DFT results

* clean m-HfO$_2$(-111), surface Hf atom (bonded to 6 O and H; 1.4 Å below the adsorbate-free surface's top heavy atom) beside intact adsorbed SiH3(NiPr2), coverage 0.76 per nm²: HSE06 ΔSCF on r²SCAN+rVV10 geometries (remark: its lab check passed, but had no case like this; its calibration, in a metal, may not carry over; at best metastable, as a reacted form is lower; less sure for a transition metal in a compound) core-level Hf 4f7/2 binding energy (from the vacuum level of the adsorbate-free surface, calibrated to one measured line) 21.55 eV